First-principles data

AuSb2S2 (space group P2_1/m, no. 11)
functional: r²SCAN+rVV10
states at the Fermi level per eV per atom of its element (Au 5d): 0.066
states at the Fermi level per eV per atom of its element (Sb 5s): 0.014
states at the Fermi level per eV per atom of its element (Sb 5p): 0.28
states at the Fermi level per eV per atom of its element (S 3p): 0.077

YMg5Ni (space group Cmcm)
functional: r²SCAN
shear modulus: 20.4 GPa
Young's modulus: 54.0 GPa
Poisson ratio: 0.32
density: 2.99 g/cm³
hydrostatic bulk modulus: 49.5 GPa
universal anisotropy index: 6.3

SnScCsBr6 (space group P312, no. 149)
functional: r²SCAN+rVV10
theoretical least direct gap with spin-orbit coupling: 2.77 eV

PaBeBa2S5 (space group P2_1, no. 4)
functional: r²SCAN+rVV10
band centre from the valence band top (filled shells, S 3p): -3.40 eV